{"compound": "non-crystalline Al2O3 with 7.2 surface OH groups per square nanometer", "system": "reaction Mo(cht)(CO)3 → Mo(cht)(CO)2* + CO (Mo(cht)(CO)3 = tricarbonyl(cycloheptatriene)molybdenum) at a full inhibitor layer of bis(dimethylamino)dimethylsilane (bound by SiMe2(NMe2)2 + H* → SiC4H12N* + C2H7N; 1.8 per nm²), less one molecule per cell,, supercell area 1.11 nm², p_gas = 10 Pa", "method": "transition-state theory on rev-vdW-DF2//r2SCAN+rVV10", "remark": "not checked against measurements; one patch of a glass that a learned potential made; the slab has a lower form; with estimated vibrations", "log10 of the net rate per site in s⁻¹, ignoring competing reactions (150 °C)": -9.6, "log10 of the net rate per site in s⁻¹, ignoring competing reactions (250 °C)": -8.2, "log10 of the net rate per site in s⁻¹, ignoring competing reactions (350 °C)": -7.2}